Calculated properties

With r2SCAN meta-GGA, we obtain for the (11-20) face of Hg<sub>4</sub>ZnSe<sub>2</sub>Te<sub>3</sub> (space group R3m) (6.6 Å film) an ionization energy of 5.3 eV.

Calculations on the (110) surface of Sr2RuH6 (space group Fm-3m) (5.3 Å film) with HSE06 hybrid DFT yield an ionization energy of 4.6 eV.

Calculations on the (100) surface of Hg3STe2 (space group Imm2) (6.7 Å film) with DFT-LDA yield an ionization energy of 5.2 eV.

Calculations on the (100) face of GaAl<sub>4</sub>PSb<sub>4</sub> (space group Imm2) (8.5 Å film) with DFT (PBEsol) yield an ionization energy of 5.0 eV.

With DFT-LDA, we obtain for the (100) surface of CuInTe2 (space group Pmn21) (6.6 Å film) an ionization energy of 4.9 eV.

Calculations on a sheet of ZrTeSe4 (space group P2/m) (1 layer) with r2SCAN meta-GGA yield an ionization energy of 5.8 eV.

With DFT-LDA, we obtain for the (100) face of Bi<sub>2</sub>Se<sub>2</sub>Te (space group Immm) (8.5 Å film) an ionization energy of 5.4 eV.

With r2SCAN meta-GGA, we obtain for the (100) surface of K2MgSnTe4 (space group I-42m) (8.6 Å film) an ionization energy of 5.8 eV.